DFT results

crystal, case, theory, Ga–N(leaving group) distance [Å]
the intermediate in the aqueous cleavage of the Ga-N bond of GaCl2(H2O)-NHGa(OH)2(H2O) (a cluster model of GaN) by HCl, "3 further explicit waters, etchant at 1 mol/L, its parts already together, a path on which the metal first binds the new group; at this point: with the bond whole and a new group other than water on the metal", B3LYP-D4/C-PCM, 1.960